Simulation summary

Task: estimate the r2SCAN+rVV10 result for Cs₄PtP₂S₈ (#2).
Answer: bulk modulus 16 GPa

Task: estimate the r²SCAN result for Mg₂Ni₇Al₁₂ (#174).
Answer: states at the Fermi level per eV per atom of its element (Ni 3d) 0.39 and states at the Fermi level per eV per atom of its element (Al 3p) 0.21

Q: What does r²SCAN give for CaYRh₂In₄ (#38)?
A: The electrons per atom (filled shells, Y 4d) is 2.0, the band centre from the Fermi level (filled shells, Y 4d) is -2.43 eV, the electrons per atom (filled shells, Rh 4d) is 8.6, the band centre from the Fermi level (filled shells, Rh 4d) is -2.17 eV, the electrons per atom (filled shells, In 5s) is 1.1 and the band centre from the Fermi level (filled shells, In 5s) is -5.97 eV.

Task: estimate the r²SCAN result for Sr₂Rh₃As₂ (#12).
Answer: states at the Fermi level 0.47 per eV per atom

Task: estimate the r2SCAN+rVV10 result for PbWO₄I (#12).
Answer: field gradient Vzz (Pb) -12.4 ×10²¹ V/m², field gradient's asymmetry (Pb) 0.83, field gradient Vzz (W) 10.3 ×10²¹ V/m², field gradient's asymmetry (W) 0.23, field gradient Vzz (I) 144 ×10²¹ V/m² and field gradient's asymmetry (I) 0.04

Task: estimate the r²SCAN result for Sc₃Ag₄Al₂ (#12).
Answer: colour CIELAB (L*) 78, colour CIELAB (a*) 2, colour CIELAB (b*) 6 and colour CIELAB (C*) 6

Task: estimate the r²SCAN result for Ca2PtCu3Al4 (P-4m2).
Answer: width of hyperbolic range 0.00 eV and mean interband ε2 from 800 to 2500 nm 47

Q: What does r²SCAN give for KNa₄CuO₂S (#123)?
A: The electron effective mass is 0.81 m_e.